[r2SCAN with HSE06 band edges] okayamalite (Ca2SiB2O7), Ge dopant on a B site, at the allowed chemical potentials that minimize its formation energy: formation energy with Fermi level at valence band top (charge +1) = -2.07 eV
[r2SCAN with HSE06 band edges] Sr2NbN3 (space group C2/c, No. 15), Nb-site vacancy, at the allowed chemical potentials that minimize its formation energy (remark: further charges may be stable): formation energy with Fermi level at valence band top (charge +3) = 0.09 eV, formation energy with Fermi level at valence band top (charge +2) = 1.38 eV, formation energy with Fermi level at valence band top (charge +1) = 2.09 eV
[r2SCAN with HSE06 band edges] karrooite (MgTi2O5) (space group Cmcm, No. 63), interstitial O, at the allowed chemical potentials that minimize its formation energy (remark: further charges may be stable): formation energy with Fermi level at valence band top (charge +3) = -0.60 eV, formation energy with Fermi level at valence band top (charge +2) = -0.04 eV, formation energy with Fermi level at valence band top (charge +1) = 0.79 eV
[r2SCAN with HSE06 band edges] Sr3Ga3SbSi2O14 (space group P321), W on Sb's site, in the growth that favours it most: formation energy with Fermi level at valence band top (charge +1) = -3.37 eV, formation energy with Fermi level at valence band top (charge 0) = 0.95 eV, formation energy with Fermi level at valence band top (charge -1) = 6.10 eV
[r2SCAN with HSE06 band edges] BaWO4-II, Pm dopant on a Ba site, Wyckoff 4e, fractional coordinates (0.5, 0.56, 0.85), defect formation energy minimized over allowed chemical potentials (remark: further charges may be stable): formation energy with Fermi level at valence band top (charge +1) = -3.17 eV, formation energy with Fermi level at valence band top (charge 0) = 0.94 eV
[r2SCAN with HSE06 band edges] ordered Hf0.5Ti0.5O2 (space group P-1, No. 2), Al dopant on a Ti site, at the allowed chemical potentials that minimize its formation energy (remark: further charges may be stable): formation energy with Fermi level at valence band top (charge +1) = 0.90 eV
[r2SCAN with HSE06 band edges] AgZnVO4 (space group I-4), F on O's site, in equilibrium with the phases into which the crystal would decompose: formation energy with Fermi level at valence band top (charge +1) = -0.67 eV
[r2SCAN with HSE06 band edges] TiGe2O6 (space group C2/c, No. 15), Al dopant on a Ge site, at the allowed chemical potentials that minimize its formation energy: formation energy with Fermi level at valence band top (charge +2) = 0.10 eV, formation energy with Fermi level at valence band top (charge 0) = 2.06 eV, formation energy with Fermi level at valence band top (charge -1) = 3.63 eV
[r2SCAN with HSE06 band edges] LaSeF (space group P6_3/mmc, No. 194), Ho dopant on a La site, at the allowed chemical potentials that minimize its formation energy: formation energy with Fermi level at valence band top (charge 0) = 0.49 eV
[r2SCAN with HSE06 band edges] rock-salt CaS (space group Fm-3m, No. 225), Mn dopant on a Ca site, at the allowed chemical potentials that minimize its formation energy: formation energy with Fermi level at valence band top (charge +2) = -0.23 eV, formation energy with Fermi level at valence band top (charge +1) = -0.09 eV, formation energy with Fermi level at valence band top (charge 0) = 0.50 eV
[r2SCAN with HSE06 band edges] Hf2ON2 (space group I4/mmm), S on N's site, in the growth that favours it most: formation energy with Fermi level at valence band top (charge +1) = 1.21 eV, formation energy with Fermi level at valence band top (charge 0) = 3.38 eV, formation energy with Fermi level at valence band top (charge -1) = 5.77 eV
[r2SCAN with HSE06 band edges] TiO2-II, S dopant on an O site, at the allowed chemical potentials that minimize its formation energy: formation energy with Fermi level at valence band top (charge +1) = 0.26 eV
[r2SCAN with HSE06 band edges] V2O3(SeO4)2 (space group C2/c, No. 15), Co dopant on a vanadium site, at the chemical potentials of the host's decomposition phases: formation energy with Fermi level at valence band top (charge +1) = -0.39 eV
[r2SCAN with HSE06 band edges] SrMgP3O2N5 (space group P2_1/c, No. 14), O antisite on the N site, Wyckoff 4e, fractional coordinates (0.32, 0.02, 0.7), defect formation energy minimized over allowed chemical potentials: formation energy with Fermi level at valence band top (charge +1) = -1.43 eV
[r2SCAN+rVV10 with HSE06 band edges] V2O3(SeO3)2 (space group P2_1/c, No. 14), Pm dopant on a vanadium site, Wyckoff 4e, fractional coordinates (0.39, 0.13, 0.63), defect formation energy minimized over allowed chemical potentials (remark: further charges may be stable): formation energy with Fermi level at valence band top (charge +1) = 2.04 eV, formation energy with Fermi level at valence band top (charge 0) = 3.43 eV, formation energy with Fermi level at valence band top (charge -2) = 7.38 eV
[r2SCAN with HSE06 band edges] HfSnO4 (space group Cmmm, No. 65), Nb dopant on a Hf site, at the allowed chemical potentials that minimize its formation energy (remark: further charges may be stable): formation energy with Fermi level at valence band top (charge +1) = -3.02 eV, formation energy with Fermi level at valence band top (charge -1) = 5.10 eV
[r2SCAN with HSE06 band edges] BiZn2VO6 (space group P-1), Si on V's site, in the growth that favours it most (remark: further charges may be stable): formation energy with Fermi level at valence band top (charge 0) = 1.69 eV, formation energy with Fermi level at valence band top (charge -1) = 2.59 eV
[r2SCAN with HSE06 band edges] ordered In1.5Ga0.5O3 (space group Ia-3, No. 206), interstitial In, at the allowed chemical potentials that minimize its formation energy: formation energy with Fermi level at valence band top (charge +2) = -1.50 eV
[r2SCAN with HSE06 band edges] ordered In0.25Al0.75N (space group Cm, No. 8), Mn dopant on an In site, at the chemical potentials of the host's decomposition phases: formation energy with Fermi level at valence band top (charge +1) = -1.08 eV, formation energy with Fermi level at valence band top (charge 0) = 0.47 eV
[r2SCAN with HSE06 band edges] scheelite-type LuVO4 (space group I41/a), Lu on V's site, in the growth that favours it most: formation energy with Fermi level at valence band top (charge +3) = 0.62 eV, formation energy with Fermi level at valence band top (charge +1) = 3.14 eV, formation energy with Fermi level at valence band top (charge -1) = 5.23 eV, formation energy with Fermi level at valence band top (charge -2) = 6.85 eV
[r2SCAN+rVV10 with HSE06 band edges] ilmenite-type TiSnO3 (space group R-3, No. 148), Ti antisite on the Sn site, at the allowed chemical potentials that minimize its formation energy (remark: further charges may be stable): formation energy with Fermi level at valence band top (charge +2) = 0.09 eV
[r2SCAN with HSE06 band edges] orthorhombic Zr2WO4(PO4)2, W-site vacancy, at the allowed chemical potentials that minimize its formation energy: formation energy with Fermi level at valence band top (charge +1) = 4.62 eV, formation energy with Fermi level at valence band top (charge -1) = 10.10 eV, formation energy with Fermi level at valence band top (charge -2) = 13.73 eV
[r2SCAN with HSE06 band edges] cubic In2O3, K in an interstitial position, at the allowed chemical potentials that minimize its formation energy: formation energy with Fermi level at valence band top (charge +1) = 1.14 eV, formation energy with Fermi level at valence band top (charge 0) = 3.71 eV
[r2SCAN with HSE06 band edges] cubic diamond (C), substitutional Ir atom, at the allowed chemical potentials that minimize its formation energy: formation energy with Fermi level at valence band top (charge +1) = 8.25 eV, formation energy with Fermi level at valence band top (charge 0) = 11.60 eV, formation energy with Fermi level at valence band top (charge -1) = 16.04 eV, formation energy with Fermi level at valence band top (charge -2) = 22.30 eV